First-principles data

| formula | symmetry | functional | result |
|---|---|---|---|
| In₂Rh₃Se₂ | R3̄m | r2SCAN | plasma frequency 3.00 eV; rms Fermi velocity 3.68 ×10⁵ m/s; resistivity times mean free path 20.9 ×10⁻¹⁶ Ω m²; lowest plasma frequency 2.85 eV; highest plasma frequency 3.28 eV; resistivity times mean free path along best axis 17.4 ×10⁻¹⁶ Ω m² |
| HfPt₉Sn₂ | P4/mmm | r2SCAN | plasma frequency 2.01 eV; rms Fermi velocity 2.99 ×10⁵ m/s; resistivity times mean free path 38.9 ×10⁻¹⁶ Ω m²; lowest plasma frequency 1.74 eV; highest plasma frequency 2.13 eV; resistivity times mean free path along best axis 34.9 ×10⁻¹⁶ Ω m² |
| AlB₂Ru₂ | I4/mmm | r2SCAN | plasma frequency 5.04 eV; rms Fermi velocity 6.21 ×10⁵ m/s; resistivity times mean free path 13.1 ×10⁻¹⁶ Ω m²; lowest plasma frequency 0.65 eV; highest plasma frequency 6.16 eV; resistivity times mean free path along best axis 8.79 ×10⁻¹⁶ Ω m² |
| Ga₂RhSc | Cmcm | r2SCAN | plasma frequency 4.88 eV; rms Fermi velocity 5.17 ×10⁵ m/s; resistivity times mean free path 11.3 ×10⁻¹⁶ Ω m²; lowest plasma frequency 4.53 eV; highest plasma frequency 5.40 eV; resistivity times mean free path along best axis 9.41 ×10⁻¹⁶ Ω m² |
| Al₆Ir₅ | Immm | r2SCAN | plasma frequency 4.37 eV; rms Fermi velocity 6.72 ×10⁵ m/s; resistivity times mean free path 19.2 ×10⁻¹⁶ Ω m²; lowest plasma frequency 3.07 eV; highest plasma frequency 5.71 eV; resistivity times mean free path along best axis 11.4 ×10⁻¹⁶ Ω m² |
| LaSe₃Ta | C2/m | r2SCAN | plasma frequency 1.90 eV; rms Fermi velocity 3.13 ×10⁵ m/s; resistivity times mean free path 46.5 ×10⁻¹⁶ Ω m²; lowest plasma frequency 0.85 eV; highest plasma frequency 2.73 eV; resistivity times mean free path along best axis 24.7 ×10⁻¹⁶ Ω m² |
| Co₂Hf₃Ru | P4/mmm | r2SCAN | plasma frequency 4.00 eV; rms Fermi velocity 5.29 ×10⁵ m/s; resistivity times mean free path 17.3 ×10⁻¹⁶ Ω m²; lowest plasma frequency 3.42 eV; highest plasma frequency 4.26 eV; resistivity times mean free path along best axis 15.4 ×10⁻¹⁶ Ω m² |
| Cu₄MgPd₅ | P4/mmm | r2SCAN | plasma frequency 5.49 eV; rms Fermi velocity 7.98 ×10⁵ m/s; resistivity times mean free path 13.3 ×10⁻¹⁶ Ω m²; lowest plasma frequency 4.96 eV; highest plasma frequency 5.74 eV; resistivity times mean free path along best axis 12.2 ×10⁻¹⁶ Ω m² |
| Al₄Nb₃Ti | Pmn2₁ | r2SCAN | plasma frequency 2.10 eV; rms Fermi velocity 2.15 ×10⁵ m/s; resistivity times mean free path 25.9 ×10⁻¹⁶ Ω m²; lowest plasma frequency 1.67 eV; highest plasma frequency 2.48 eV; resistivity times mean free path along best axis 19.7 ×10⁻¹⁶ Ω m² |
| Y3RuAl3 | C2/m | r2SCAN | plasma frequency 2.69 eV; rms Fermi velocity 3.13 ×10⁵ m/s; resistivity times mean free path 24.3 ×10⁻¹⁶ Ω m²; lowest plasma frequency 1.62 eV; highest plasma frequency 3.94 eV; resistivity times mean free path along best axis 12.4 ×10⁻¹⁶ Ω m² |
| Er₃Pd₈Sb₄ | Fm3̄m | r2SCAN | plasma frequency 2.53 eV; rms Fermi velocity 2.75 ×10⁵ m/s; resistivity times mean free path 26.6 ×10⁻¹⁶ Ω m² |
| LaYPS | R3m | r2SCAN | plasma frequency 4.58 eV; rms Fermi velocity 7.57 ×10⁵ m/s; resistivity times mean free path 18.3 ×10⁻¹⁶ Ω m²; lowest plasma frequency 4.54 eV; highest plasma frequency 4.65 eV; resistivity times mean free path along best axis 17.4 ×10⁻¹⁶ Ω m² |
| B₃Pt₄Rh | Cc | r2SCAN | plasma frequency 3.73 eV; rms Fermi velocity 4.79 ×10⁵ m/s; resistivity times mean free path 18.3 ×10⁻¹⁶ Ω m²; lowest plasma frequency 3.69 eV; highest plasma frequency 3.77 eV; resistivity times mean free path along best axis 16.4 ×10⁻¹⁶ Ω m² |
| CaCoGaZn₂ | P4/mmm | r2SCAN | plasma frequency 2.77 eV; rms Fermi velocity 3.88 ×10⁵ m/s; resistivity times mean free path 31.4 ×10⁻¹⁶ Ω m²; lowest plasma frequency 2.67 eV; highest plasma frequency 2.95 eV; resistivity times mean free path along best axis 27.3 ×10⁻¹⁶ Ω m² |
| Ga₃NiRu₂ | Cmmm | r2SCAN | plasma frequency 4.73 eV; rms Fermi velocity 7.14 ×10⁵ m/s; resistivity times mean free path 16.2 ×10⁻¹⁶ Ω m²; lowest plasma frequency 4.08 eV; highest plasma frequency 5.27 eV; resistivity times mean free path along best axis 13.4 ×10⁻¹⁶ Ω m² |
| Hf₂ScZn | I4/mmm | r2SCAN | plasma frequency 2.57 eV; rms Fermi velocity 2.56 ×10⁵ m/s; resistivity times mean free path 21.4 ×10⁻¹⁶ Ω m²; lowest plasma frequency 1.58 eV; highest plasma frequency 2.95 eV; resistivity times mean free path along best axis 17.2 ×10⁻¹⁶ Ω m² |
| GdMn₁₂ | Imm2 | r2SCAN | plasma frequency 1.20 eV; rms Fermi velocity 1.53 ×10⁵ m/s; resistivity times mean free path 56.9 ×10⁻¹⁶ Ω m²; lowest plasma frequency 0.75 eV; highest plasma frequency 1.64 eV; resistivity times mean free path along best axis 32.3 ×10⁻¹⁶ Ω m² |
| K2Pd2US4 | C2/m | r2SCAN | plasma frequency 0.74 eV; rms Fermi velocity 1.83 ×10⁵ m/s; resistivity times mean free path 182 ×10⁻¹⁶ Ω m²; lowest plasma frequency 0.14 eV; highest plasma frequency 1.15 eV; resistivity times mean free path along best axis 76.3 ×10⁻¹⁶ Ω m² |
| Ba₈In₂Ir | C2/m | r2SCAN | plasma frequency 1.42 eV; rms Fermi velocity 2.03 ×10⁵ m/s; resistivity times mean free path 55.1 ×10⁻¹⁶ Ω m²; lowest plasma frequency 1.03 eV; highest plasma frequency 1.72 eV; resistivity times mean free path along best axis 38.9 ×10⁻¹⁶ Ω m² |
| Nb₁₃Ti₃ | Amm2 | r2SCAN | plasma frequency 5.95 eV; rms Fermi velocity 4.06 ×10⁵ m/s; resistivity times mean free path 5.91 ×10⁻¹⁶ Ω m²; lowest plasma frequency 5.85 eV; highest plasma frequency 6.15 eV; resistivity times mean free path along best axis 5.59 ×10⁻¹⁶ Ω m² |
| Cu₂Mg₄Pt | R3̄m | r2SCAN | plasma frequency 5.91 eV; rms Fermi velocity 7.98 ×10⁵ m/s; resistivity times mean free path 12.1 ×10⁻¹⁶ Ω m²; lowest plasma frequency 5.21 eV; highest plasma frequency 6.23 eV; resistivity times mean free path along best axis 11.2 ×10⁻¹⁶ Ω m² |
| Ru₂Si₂U | I4/mmm | r2SCAN | plasma frequency 3.61 eV; rms Fermi velocity 4.08 ×10⁵ m/s; resistivity times mean free path 17.5 ×10⁻¹⁶ Ω m²; lowest plasma frequency 3.15 eV; highest plasma frequency 4.38 eV; resistivity times mean free path along best axis 13.3 ×10⁻¹⁶ Ω m² |
| Rb2Zn3ScF12 | R-3m | r2SCAN | plasma frequency 1.34 eV; rms Fermi velocity 2.33 ×10⁵ m/s; resistivity times mean free path 64.8 ×10⁻¹⁶ Ω m²; lowest plasma frequency 0.09 eV; highest plasma frequency 1.64 eV; resistivity times mean free path along best axis 43.3 ×10⁻¹⁶ Ω m² |
| AlMn₃Zr₂ | P6₃/mmc | r2SCAN | plasma frequency 1.95 eV; rms Fermi velocity 1.94 ×10⁵ m/s; resistivity times mean free path 26.7 ×10⁻¹⁶ Ω m²; lowest plasma frequency 1.90 eV; highest plasma frequency 2.05 eV; resistivity times mean free path along best axis 22.7 ×10⁻¹⁶ Ω m² |